{"formula": "GaCoFe2", "sg": "F-43m", "case": "dilute limit of Cr doping", "xc": "DFT (r2SCAN)", "heat of solution of Cr [eV]": 0.01, "heat of solution of Cr at saturation [eV]": 0.13, "change of volume by one atom of Cr [Å³]": 2.0}
{"formula": "TiHf3N", "sg": "C2/m", "case": "dilute limit of Cr doping", "xc": "DFT (r2SCAN)", "heat of solution of Cr [eV]": 0.98, "heat of solution of Cr at saturation [eV]": 0.98, "change of volume by one atom of Cr [Å³]": -6.2}